Computed values

compound & symmetry & functional & result \\
\hline
Ti2NiRu & No. 123 & r2SCAN & ε″ (interband, 3 eV) 28; ε″ (interband, 5 eV) 12 \\
Sr2PdPt3Bi4 & No. 115 & r2SCAN+rVV10 & ε″ (interband, 3 eV) 11; ε″ (interband, 5 eV) 8.2 \\
LaYCuZn & No. 216 & r2SCAN & ε″ (interband, 3 eV) 12; ε″ (interband, 5 eV) 7.7 \\
Ti2Pt9Cu & P4/mmm & r2SCAN & ε″ (interband, 3 eV) 21; ε″ (interband, 5 eV) 5.8 \\
Sc5CoAu2 & No. 55 & r2SCAN & ε″ (interband, 3 eV) 12; ε″ (interband, 5 eV) 5.6 \\
V3Fe5 & No. 229 & r2SCAN & ε″ (interband, 3 eV) 27; ε″ (interband, 5 eV) 7.4 \\
Y2Rh2Cu15 & No. 166 & r2SCAN & ε″ (interband, 3 eV) 11; ε″ (interband, 5 eV) 4.9 \\
YAg2Zn2 & No. 139 & r2SCAN & ε″ (interband, 0.5 eV) 89; ε″ (interband, 0.75 eV) 50; ε″ (interband, 1 eV) 35; ε″ (interband, 1.25 eV) 24; ε″ (interband, 1.5 eV) 15; ε″ (interband, 2 eV) 6.2 \\
dhcp Pd & - & r2SCAN & ε″ (interband, 3 eV) 11; ε″ (interband, 5 eV) 5.2 \\
Mg2AgSn & No. 11 & r2SCAN & ε″ (interband, 3 eV) 17; ε″ (interband, 5 eV) 2.6 \\
Sc2Ru3Al & No. 194 & r2SCAN & ε″ (interband, 3 eV) 18; ε″ (interband, 5 eV) 6.9 \\
Nb2Fe3Rh & No. 194 & r2SCAN & ε″ (interband, 0.5 eV) 133; ε″ (interband, 0.75 eV) 92; ε″ (interband, 1 eV) 56; ε″ (interband, 1.25 eV) 45; ε″ (interband, 1.5 eV) 39; ε″ (interband, 2 eV) 28 \\
ScCu9In2 & No. 166 & r2SCAN & ε″ (interband, 3 eV) 8.9; ε″ (interband, 5 eV) 5.8 \\
La6CoRh2Au & No. 146 & r2SCAN & ε″ (interband, 3 eV) 13; ε″ (interband, 5 eV) 6.0 \\
BaTe3 & Pmm2 & r2SCAN+rVV10 & ε″ (interband, 3 eV) 11; ε″ (interband, 5 eV) 7.6 \\
BaPt2SnBi & No. 11 & r2SCAN+rVV10 & ε″ (interband, 0.5 eV) 39; ε″ (interband, 0.75 eV) 31; ε″ (interband, 1 eV) 25; ε″ (interband, 1.25 eV) 21; ε″ (interband, 1.5 eV) 21; ε″ (interband, 2 eV) 12 \\